Simulation summary

When the neutral point defect Sr<sub>Sb</sub> in cubic BaSrAgSb (#216) (relative to the pure elements, supercell of 32 atoms) is calculated with r²SCAN+D3(BJ)-ATM, the defect formation energy is 4.08 eV.
When the neutral point defect Ge<sub>Si</sub> (site 1 of 5) in triclinic Sn<sub>2</sub>Si<sub>5</sub>Ge<sub>7</sub> (#1) (relative to the pure elements, supercell of 28 atoms) is calculated with PET-OMat-S (machine-learned potential), the defect formation energy is -0.06 eV.